First-principles data

rev-vdW-DF2 gives WCl₆ on the (110) surface of tungsten (remark: some starts fell apart, so it may be short-lived) a shortest Cl-W distance (adsorbate Cl, surface W) of 2.48 Å and a maximum W–Cl bond distance in the adsorbate of 2.56 Å.